Computed values

## 4H-carborundum in #186, C–N defect pair (C_i–N_i), 4H polytype, charge 0, spin 1/2, about C1 symmetry, nucleus: C with 1 C at 1.43 Å and 3 Si at 1.85 to 1.90 Å, 1.43 Å from the atom with the most spin
HSE results
remark: this charge is never the stable one
principal ¹³C hyperfine coupling constant of smallest magnitude: 1.90 MHz
¹³C hyperfine principal value A2 (intermediate in magnitude): -16.9 MHz
largest-magnitude principal value of the ¹³C hyperfine tensor: -19.1 MHz
core-polarization contribution to the ¹³C isotropic hyperfine coupling constant: -4.83 MHz